Simulation summary

When Al4AsBiPSb (No. 6) is calculated with HSE06, the computed bandgap is 0.9 eV.
We ran PET-OMat-S+D3(BJ) (machine-learned potential) on AlBiO3 (No. 12) (-1% isotropic strain within the (001) plane) and found that its total energy per atom referenced to zero strain is 1.072 meV/atom and its mean in-plane stress σ∥ (positive = tensile) is -1.417 GPa.
When MnCo2Al (Fm-3m) is calculated with PET-OMat-S (machine-learned potential), the volume is 11 Å^3/atom.
We ran PBEsol on Co6Nb7 mu phase (under 12 GPa pressure) and found that its average DOS within approximately ±0.4 eV of the Fermi level is 1.001 states/eV per atom.
When Pt3Si (No. 12) (-1.5% isotropic strain within the (001) plane) is calculated with HSE06, the average DOS within approximately ±0.2 eV of the Fermi level is 0.140 states/eV per atom.
We ran MACE-MPA-0 (machine-learned potential) on Au2CaGe2Sc (No. 164) (remark: without LO-TO splitting) and found that its highest-frequency Γ mode without LO–TO splitting is 212 cm⁻¹.
We ran MACE-MPA-0 (machine-learned potential) on HfN2W (No. 174) (+1.6% isotropic strain within the (10-10) plane) and found that its volume is 12 Å^3/atom.
When FeNi5 (No. 123) (+2% isotropic strain within the (001) plane) is calculated with PBEsol+DMFT, the largest local d moment surviving at long times in the paramagnet is 2.272 μB and the largest instantaneous d-shell moment m_inst is 2.623 μB.
We ran LDA on Zr3TiCo4Ge4 (Pm) (+2.4% uniaxial strain along [100]) and found that its average DOS within approximately ±0.4 eV of the Fermi level is 0.735 states/eV per atom.
We ran r²SCAN+D3(BJ) on CaCuO2 (No. 65) (+0.5% strain applied along the [001] axis) and found that its computed bandgap is 0.0 eV. Experiment gives unstrained CaCuO2 (P4/mmm) a band gap of 1.5 eV.
When CoNiSc2Zn2 (No. 53) is calculated with r2SCAN, the theoretical density is 6.347 g/cc, the average nearest-neighbour interatomic distance is 2.593 Å, the a-axis lattice constant is 5.005 Å, the lattice parameter b is 5.143 Å and the c is 6.876 Å.
When 4H-Ag (P63/mmc) (+2% uniaxial strain along [11-20]) is calculated with GFN1-xTB (tight binding), the total energy per atom referenced to zero strain is 1.895 meV/atom and the uniaxial tensile stress (negative in compression) is 1.249 GPa.
When CdF4H2 (No. 12) (under 7.5 GPa pressure) is calculated with HSE06, the CBM effective mass is 0.49 m₀.
We ran WC on AlLaZn3 (No. 107) (-0.8% strain applied along the [110] axis) and found that its volume is 19 Å^3/atom.
When Cs8AgAuBr6 (Immm) is calculated with r²SCAN+rVV10 (remark: doubtful: it includes the strain energy of another functional's geometry), the ΔEf is -1.6 eV per atom.
We ran PBE on Bi3MnSc5 (No. 193) and found that its volume is 23 Å^3/atom.
When NOSb (No. 24) is calculated with HSE06, the a-axis lattice constant is 5.353 Å, the lattice parameter b is 5.830 Å, the c is 7.901 Å, the theoretical density is 4.088 g/cc, the average nearest-neighbour interatomic distance is 1.919 Å and the shortest N–neighbor distance in the first coordination shell is 1.917 Å.
We ran PBEsol+DMFT on ZrRuFeSn (P42/mmc) and found that its largest local d moment surviving at long times in the paramagnet is 0.239 μB, its largest instantaneous d-shell moment m_inst is 1.720 μB and its ratio of the quasiparticle effective mass to the band mass is 1.572.
When Cu2Se5Sr2Zr (No. 12) (under uniaxial strain of +3% in the [010] direction, other dimensions fixed) is calculated with GW (G₀W₀@r²SCAN), the computed bandgap is 0.7 eV.
When Ba3NiO4 (No. 167) is calculated with r2SCAN, the ΔEf is -2.4 eV per atom.
We ran rVV10 on Cl12OsS2 (No. 12) and found that its net spin moment is 0.1 μ_B/atom.
We ran LDA on Au2Ba3P4Zn2 (No. 164) (under 6 GPa pressure) and found that its average DOS within approximately ±0.4 eV of the Fermi level is 0.162 states/eV per atom.
When NSiZr3 (No. 63) is calculated with HSE06, the average DOS within approximately ±0.2 eV of the Fermi level is 0.355 states/eV per atom.
We ran HSE06 on AlAs5Ga6N2 (No. 8) and found that its shortest Ga–neighbor distance in the first coordination shell is 2.004 Å and its maximum distance from Ga to its first-shell neighbors is 2.446 Å.